Computed values

compound	space group	case	functional	result	experiment
SnAu2Yb6Cs2Sb3	P4mm, no. 99	-	r2SCAN+rVV10	density 8.18 g/cm^3; E_compound − E_competing phases 30 meV atom⁻¹; atomisation energy per atom 3.42 eV atom⁻¹; DOS(E_F) 0.55 per eV per atom	-
Ta3Bi2RbCs2O12	C2/m, no. 12	-	r2SCAN+rVV10	density 6.49 g/cm^3; E_compound − E_competing phases 74 meV atom⁻¹; atomisation energy per atom 5.77 eV atom⁻¹	-
Zr12PtC8Bi8	R-3m, no. 166	-	r²SCAN	density 8.87 g/cm^3; E_compound − E_competing phases 62 meV atom⁻¹; atomisation energy per atom 6.01 eV atom⁻¹; DOS(E_F) 0.30 per eV per atom	-
Co2MgGe2	I4/mmm, no. 139	-	r²SCAN	density 6.49 g/cm^3; E_compound − E_competing phases 84 meV atom⁻¹; atomisation energy per atom 3.87 eV atom⁻¹; DOS(E_F) 0.38 per eV per atom	-
AlMn3C	Pm-3m, no. 221	-	r²SCAN	density 5.46 g/cm^3; E_compound − E_competing phases -8 meV atom⁻¹; atomisation energy per atom 4.36 eV atom⁻¹; DOS(E_F) 0.52 per eV per atom	-
CuRu2Li	P-3m1, no. 164	-	r2SCAN+rVV10	density 8.36 g/cm^3; E_compound − E_competing phases 113 meV atom⁻¹; atomisation energy per atom 4.67 eV atom⁻¹; DOS(E_F) 0.75 per eV per atom	-
AgBiOS	P4/nmm	-	r²SCAN	density 8.48 g/cm^3; E_compound − E_competing phases 11 meV atom⁻¹; atomisation energy per atom 3.44 eV atom⁻¹	-
NbSeS2	P-1, no. 2	-	r2SCAN+rVV10	density 4.87 g/cm^3; E_compound − E_competing phases 35 meV atom⁻¹; atomisation energy per atom 4.79 eV atom⁻¹	-
CoBaS2	P21/m, no. 11	-	r²SCAN	density 4.67 g/cm^3; E_compound − E_competing phases 53 meV atom⁻¹; atomisation energy per atom 4.58 eV atom⁻¹	-
ReTiSi4	P4/mmm, no. 123	-	r²SCAN	density 7.22 g/cm^3; E_compound − E_competing phases 85 meV atom⁻¹; atomisation energy per atom 5.53 eV atom⁻¹; DOS(E_F) 0.22 per eV per atom	-
BiSnW8	I4mm, no. 107	-	r2SCAN+rVV10	density 16.16 g/cm^3; atomisation energy per atom 7.21 eV atom⁻¹; DOS(E_F) 0.50 per eV per atom	-
W3Al2N6	P6322, no. 182	-	r²SCAN	density 10.73 g/cm^3; E_compound − E_competing phases 10 meV atom⁻¹; atomisation energy per atom 6.40 eV atom⁻¹	-
CaLa3Ga4	Pmmn	-	r2SCAN+rVV10	density 5.63 g/cm^3; E_compound − E_competing phases 26 meV atom⁻¹; atomisation energy per atom 4.03 eV atom⁻¹; DOS(E_F) 0.66 per eV per atom	-
pyrochlore samarium zirconate	-	-	r²SCAN	density 6.59 g/cm^3; E_compound − E_competing phases -2 meV atom⁻¹	density = 6490 kg/m³
Bi3SBr7	P3m1, no. 156	-	r2SCAN+D4	density 5.41 g/cm^3; E_compound − E_competing phases 14 meV atom⁻¹	-
Zn3O3H4	Imm2, no. 44	-	r²SCAN	density 3.94 g/cm^3; E_compound − E_competing phases 76 meV atom⁻¹; atomisation energy per atom 3.13 eV atom⁻¹	-
BiSbS3	R3m, no. 160	-	r2SCAN+rVV10	density 5.61 g/cm^3; E_compound − E_competing phases 60 meV atom⁻¹; atomisation energy per atom 3.24 eV atom⁻¹	-
AlCu4MnBa4	P21/m, no. 11	-	r2SCAN+rVV10	density 4.80 g/cm^3; E_compound − E_competing phases 59 meV atom⁻¹; atomisation energy per atom 3.31 eV atom⁻¹; DOS(E_F) 0.65 per eV per atom	-
BeCdS2	Pna21, no. 33	-	r²SCAN	density 4.03 g/cm^3; E_compound − E_competing phases 31 meV atom⁻¹; atomisation energy per atom 3.68 eV atom⁻¹	-
cubic scandium nitride	-	-	r2SCAN+rVV10	density 4.33 g/cm^3; E_compound − E_competing phases -289 meV atom⁻¹; atomisation energy per atom 6.76 eV atom⁻¹	density = 4.2 g/cm³, cohesive energy = 6.7 eV per atom (rock-salt)
V6Hf3C8	P-31m, no. 162	spin polarization neglected	r²SCAN	density 8.52 g/cm^3; atomisation energy per atom 7.09 eV atom⁻¹; DOS(E_F) 0.278 per eV per atom	-
PtZn26O27	I4/mmm, no. 139	-	r2SCANh	density 7.32 g/cm^3; E_compound − E_competing phases 137 meV atom⁻¹	-
Pt2Sc4Th2SrBaGe2N2	Pmma, no. 51	-	r²SCAN	density 7.65 g/cm^3; E_compound − E_competing phases 33 meV atom⁻¹; atomisation energy per atom 5.61 eV atom⁻¹; DOS(E_F) 0.39 per eV per atom	-
Hf2NbC3	P63mc	-	r²SCAN	density 11.17 g/cm^3; atomisation energy per atom 7.88 eV atom⁻¹; DOS(E_F) 0.274 per eV per atom	-